Crystal; Space group; Theory; Result; experiment
monoclinic Cu2GeS3; Cc; DFT (r2SCAN); "isotropic Young's modulus 96.7 GPa; isotropic Poisson's ratio 0.305; elastic constant C13 48.2 GPa; elastic constant C33 146 GPa; elastic constant C44 30.8 GPa; elastic constant C66 42.7 GPa"; -
alpha-Ti; P63/mmc; DFT (r2SCAN); "isotropic Young's modulus 140 GPa; elastic constant C12 86.7 GPa; elastic constant C13 76.0 GPa; elastic constant C44 52.1 GPa; elastic constant C66 51.7 GPa"; Young's modulus 116 GPa (α, hcp, annealed), C12 92 GPa (hcp), C13 66 GPa (α (hcp), single crystal, 298 K), C44 46.7 GPa (hexagonal, single crystal, 293 K), C66 35.2 GPa (single crystal)